According to DFT-HSE06, MnAg2Au6Cu2 [C2/m] (remark: doubtful: it includes the strain energy of another functional's geometry) has a formation energy referenced to the C2/m phases of MnAu8Cu2 and MnAg8Cu2 of -16.04 meV atom⁻¹.